1. polar orthorhombic Hf<sub>0.75</sub>Zr<sub>0.25</sub>O<sub>2</sub> (space group 29) with cation-site Al at 6.25% and compensating O vacancies on 1.56% of the O sublattice, at zero stress, single quasirandom Hf<sub>23</sub>Zr<sub>7</sub>Al<sub>2</sub>O<sub>63</sub> supercell without domain walls, tensor axes: 1 long axis, 3 along P (P = 0 in fluorite): HSE06 (remark: not checked against measurements) d33 -1.3 pm/V, d31 -5.3 pm/V, d32 -1.6 pm/V, d15 -5.9 pm/V, d24 10.1 pm/V, d33,f (clamped film, along c) -2.99 pm/V
2. polar orthorhombic (Pca21) Hf<sub>0.5</sub>Zr<sub>0.5</sub>O<sub>2</sub> with Ca on 3.12% of the cation sites and W on 3.12% of the cation sites, at zero stress, single quasirandom Hf<sub>15</sub>Zr<sub>15</sub>CaWO<sub>64</sub> supercell without domain walls, tensor axes: 1 long axis, 3 along P (P = 0 in fluorite): r2SCAN (remark: not checked against measurements) d33 -1.9 pm/V, d31 -6.4 pm/V, d32 -2.0 pm/V, d15 -4.7 pm/V, d24 7.5 pm/V, d33,f (clamped film, along c) -4.12 pm/V
3. Si-substituted wurtzite Zn<sub>0.67</sub>Mg<sub>0.33</sub>O (cation-site fraction 2.08%) with compensating cation vacancies (cation-site fraction 2.08%), stress-free, Zn<sub>30</sub>Mg<sub>16</sub>SiO<sub>48</sub> SQS supercell, one configuration, monodomain: r2SCAN+rVV10 (remark: this method missed its lab check) d33 16.8 pm/V, d31 -7.8 pm/V, d15 -11.7 pm/V, d33,f (clamped film, along c) 8.18 pm/V
4. polar orthorhombic (Pca21) HfO<sub>2</sub> with Ca on 3.12% of the cation sites and Ta on 6.25% of the cation sites, at zero stress, single quasirandom Hf<sub>29</sub>Ta<sub>2</sub>CaO<sub>64</sub> supercell without domain walls, tensor axes: 1 long axis, 3 along P (P = 0 in fluorite): LDA (remark: not checked against measurements) d33 -2.5 pm/V, d31 -1.6 pm/V, d32 -1.8 pm/V, d15 -1.5 pm/V, d24 7.7 pm/V, d33,f (clamped film, along c) -3.67 pm/V
5. polar orthorhombic (Pca21) ZrO<sub>2</sub> with Mg on 6.25% of the cation sites and Nb on 12.5% of the cation sites, at zero stress, single quasirandom Zr<sub>26</sub>Nb<sub>4</sub>Mg<sub>2</sub>O<sub>64</sub> supercell without domain walls, tensor axes: 1 long axis, 3 along P (P = 0 in fluorite): LDA (remark: not checked against measurements) d33 -3.4 pm/V, d31 -2.0 pm/V, d32 -3.0 pm/V, d15 -2.3 pm/V, d24 10.7 pm/V, d33,f (clamped film, along c) -5.03 pm/V
6. polar orthorhombic (Pca21) ZrO<sub>2</sub> with Y on 6.25% of the cation sites and V on 6.25% of the cation sites, at zero stress, single quasirandom Zr<sub>28</sub>Y<sub>2</sub>V<sub>2</sub>O<sub>64</sub> supercell without domain walls, tensor axes: 1 long axis, 3 along P (P = 0 in fluorite): HSE06 (remark: not checked against measurements; the polar phase is strongly distorted; uncertain, as one strain is very soft; functionals disagree widely) d33 3.4 pm/V
7. polar orthorhombic HfO<sub>2</sub> whose cation sites are 3.12% La and 3.12% Y, with 1.56% of the O sites vacant to compensate, at zero stress, single quasirandom Hf<sub>30</sub>LaYO<sub>63</sub> supercell without domain walls, tensor axes: 1 long axis, 3 along P (P = 0 in fluorite): r2SCAN (remark: not checked against measurements) d33 -1.9 pm/V, d31 -3.2 pm/V, d32 -2.4 pm/V, d15 -3.4 pm/V, d24 6.1 pm/V, d33,f (clamped film, along c) -3.55 pm/V
8. HfO<sub>2</sub> (polar orthorhombic, No. 29) doped with Al on 3.12% of cation sites and H on 1.56% of anion sites, at zero stress, single quasirandom Hf<sub>31</sub>AlO<sub>63</sub>H supercell without domain walls, tensor axes: 1 long axis, 3 along P (P = 0 in fluorite): r2SCAN+rVV10 (remark: not checked against measurements) d33 -2.4 pm/V, d31 -2.9 pm/V, d32 -1.8 pm/V, d15 -2.9 pm/V, d24 6.4 pm/V, d33,f (clamped film, along c) -3.87 pm/V
9. polar orthorhombic (Pca21) ZrO<sub>2</sub> with Ge on 6.25% of the cation sites and Sn on 6.25% of the cation sites, at zero stress, single quasirandom Zr<sub>28</sub>Ge<sub>2</sub>Sn<sub>2</sub>O<sub>64</sub> supercell without domain walls, tensor axes: 1 long axis, 3 along P (P = 0 in fluorite): r2SCAN (remark: not checked against measurements; the polar phase is strongly distorted; uncertain, as one strain is very soft) d33 -6.3 pm/V, d31 -17.7 pm/V, d32 -1.9 pm/V, d15 -29.0 pm/V, d24 12.5 pm/V
10. hexagonal wurtzite GaN with 2.08% anion-site P doping, fully relaxed Ga<sub>48</sub>PN<sub>47</sub> supercell, single-domain: LDA (remark: the same calculation in r2SCAN+rVV10 missed its lab check) d33 2.6 pm/V, d31 -1.4 pm/V, d15 -3.3 pm/V, d33,f (clamped film, along c) 1.93 pm/V
11. wurtzite GaN with Mg on 12.5% of the cation sites and W on 4.17% of the cation sites, stress-free, one quasi-random Ga40Mg6W2N48 cell, single domain: PBEsol (remark: the same calculation in r2SCAN+rVV10 missed its lab check) d33 4.3 pm/V, d31 -1.9 pm/V, d15 -3.2 pm/V, d33,f (clamped film, along c) 3.08 pm/V
12. wurtzite GaN with Sr on 8.33% of the cation sites and Hf on 8.33% of the cation sites, stress-free, one quasi-random Ga40Sr4Hf4N48 cell, single domain: HSE06 (remark: the same calculation in r2SCAN+rVV10 missed its lab check) d33 4.5 pm/V, d31 -2.1 pm/V, d15 -3.8 pm/V, d33,f (clamped film, along c) 3.03 pm/V
13. polar orthorhombic HfO<sub>2</sub> (space group 29) with cation-site Ho at 18.8% and compensating O vacancies on 4.69% of the O sublattice, at zero stress, single quasirandom Hf<sub>26</sub>Ho<sub>6</sub>O<sub>61</sub> supercell without domain walls, tensor axes: 1 long axis, 3 along P (P = 0 in fluorite): r2SCAN (remark: not checked against measurements; the polar phase is strongly distorted) d33 -0.5 pm/V, d31 0.9 pm/V, d32 -0.7 pm/V, d15 4.1 pm/V, d24 9.1 pm/V, d33,f (clamped film, along c) -0.35 pm/V
14. wurtzite-type AlN with indium substituted on 16.7% and lanthanum on 16.7% of the cation sites, stress-free, Al<sub>32</sub>In<sub>8</sub>La<sub>8</sub>N<sub>48</sub> SQS supercell, one configuration, monodomain: LDA (remark: the same calculation in r2SCAN+rVV10 missed its lab check) d33 7.5 pm/V, d31 -3.8 pm/V, d15 -8.4 pm/V, d33,f (clamped film, along c) 4.79 pm/V
15. polar orthorhombic (Pca21) ZrO<sub>2</sub> with Zn on 6.25% of the cation sites and W on 6.25% of the cation sites, at zero stress, single quasirandom Zr<sub>28</sub>Zn<sub>2</sub>W<sub>2</sub>O<sub>64</sub> supercell without domain walls, tensor axes: 1 long axis, 3 along P (P = 0 in fluorite): r2SCAN (remark: not checked against measurements) d33 -2.4 pm/V, d31 -11.1 pm/V, d32 -3.3 pm/V, d15 -6.9 pm/V, d24 9.3 pm/V, d33,f (clamped film, along c) -5.58 pm/V
16. vacancy-compensated, anion-doped Pca2₁ HfO<sub>2</sub> with C on 3.12% of anion sites and 3.12% of O sites empty, fully relaxed Hf<sub>32</sub>C<sub>2</sub>O<sub>60</sub> supercell, single-domain, x_1 along the long axis and x_3 along P, with P referenced to fluorite: LDA (remark: not checked against measurements) d33 -2.7 pm/V, d31 -1.0 pm/V, d32 -1.5 pm/V, d15 0.5 pm/V, d24 8.5 pm/V, d33,f (clamped film, along c) -3.62 pm/V
17. polar orthorhombic (Pca21) Hf0.5Zr0.5O2 with Al on 6.25% of the cation sites, Ti on 3.12% of the cation sites and compensating vacancies on 1.56% of the O sites, stress-free, one quasi-random Zr15Hf14Al2TiO63 cell, single domain, axis 1 the long one and 3 along the polarization as counted from fluorite: PBEsol (remark: not checked against measurements; uncertain, as one strain is very soft) d33 -1.8 pm/V, d31 -3.9 pm/V, d32 -2.4 pm/V, d15 -4.4 pm/V, d24 15.1 pm/V
18. wurtzite-type GaN with magnesium substituted on 12.5% and tin on 12.5% of the cation sites, stress-free, Ga<sub>36</sub>Mg<sub>6</sub>Sn<sub>6</sub>N<sub>48</sub> SQS supercell, one configuration, monodomain: HSE06 (remark: the same calculation in r2SCAN+rVV10 missed its lab check) d33 4.2 pm/V, d31 -1.9 pm/V, d15 -3.6 pm/V, d33,f (clamped film, along c) 3.05 pm/V
19. HfO<sub>2</sub> (orthorhombic, Pca21, polar) with 3.12% of the anions replaced by N and 3.12% by H, fully relaxed Hf<sub>32</sub>O<sub>60</sub>N<sub>2</sub>H<sub>2</sub> supercell, single-domain, x_1 along the long axis and x_3 along P, with P referenced to fluorite: r2SCAN (remark: not checked against measurements) d33 -0.8 pm/V, d31 -3.3 pm/V, d32 -1.8 pm/V, d15 -3.2 pm/V, d24 6.0 pm/V, d33,f (clamped film, along c) -2.32 pm/V
20. polar orthorhombic (Pca21) HfO<sub>2</sub> with Mg on 6.25% of the cation sites and W on 6.25% of the cation sites, at zero stress, single quasirandom Hf<sub>28</sub>Mg<sub>2</sub>W<sub>2</sub>O<sub>64</sub> supercell without domain walls, tensor axes: 1 long axis, 3 along P (P = 0 in fluorite): r2SCAN+rVV10 (remark: not checked against measurements) d33 -2.1 pm/V, d31 -4.6 pm/V, d32 -1.5 pm/V, d15 -3.6 pm/V, d24 7.0 pm/V, d33,f (clamped film, along c) -3.79 pm/V